DFT results

NiCrTe4 in No. 10; r2SCAN+rVV10; magnetic moment 0.00 μB per atom
C14H28CoNa2O20 in No. 2; r2SCAN+U+rVV10 shifted to the HSE06 gap; refractive index at long wavelengths 1.69; electronic permittivity 2.84; refractive index at 589 nm 1.73; birefringence at long wavelengths 0.209; birefringence at 589 nm 0.261; Abbe number 18
Nb11Ru in Immm; r2SCAN meta-GGA; colour CIELAB (L*) 83; colour CIELAB (a*) -1; colour CIELAB (b*) 3; colour CIELAB (C*) 3
Tl2PbTa2O7 in I4/mmm; r2SCAN shifted to the HSE06 gap; refractive index at long wavelengths 2.36; electronic permittivity 5.56; refractive index at 589 nm 2.46; birefringence at long wavelengths 0.002; birefringence at 589 nm 0.017; Abbe number 18
GeAsP in No. 4; HSE06 hybrid DFT; calculated band gap 1.45 eV
HfNiRhCu in Pmmm; r2SCAN meta-GGA; reflectance (450 nm) 62 %; reflectance (550 nm) 63 %; reflectance (633 nm) 62 %; reflectance (650 nm) 62 %
RbKNaBP2 in No. 12; r2SCAN+rVV10; mean Bader basin volume (Rb) 29.8 Å³; mean Bader basin volume (K) 23.5 Å³; mean Bader basin volume (Na) 10.6 Å³; mean Bader basin volume (B) 19.6 Å³; mean Bader basin volume (P) 40.4 Å³
Li2MnFe(BO3)2 in No. 9; HSE06 hybrid DFT; calculated least direct gap 3.83 eV
BaCuAlP2 in No. 67; r2SCAN shifted to the HSE06 gap; refractive index at long wavelengths 3.06; electronic permittivity 9.36; refractive index at 589 nm 3.43; birefringence at long wavelengths 0.113; birefringence at 589 nm 0.477; onset of direct absorption at 1 per μm 1.42 eV
Hg2PdPuO6 in No. 12; r2SCAN meta-GGA; electron mass (at 8° from c) 6.4 m_e; electron mass (along b) 6.7 m_e; electron mass (at 8° from the normal to the bc plane) 14 m_e
IrCu2Zn in No. 123; r2SCAN meta-GGA; bulk modulus 198 GPa
Cs2CuBrCl6 in I4/mmm; r2SCAN+rVV10; hole mass (in the ab plane) 0.70 m_e; hole mass (along c) 7.1 m_e
ScFeCo2C in P4/mmm; r2SCAN meta-GGA; permittivity at 633 nm (ε1) 8.3; permittivity at 633 nm (ε2) 20
CsBiMnSe3 in No. 63; r2SCAN+rVV10; magnetic moment 0.00 μB per atom
RuCuZnGa in No. 47; r2SCAN meta-GGA; width of hyperbolic range 0.00 eV; mean interband ε2 from 800 to 2500 nm 20
La2GeN in No. 63; r2SCAN meta-GGA; states at the Fermi level 0.50 per eV per atom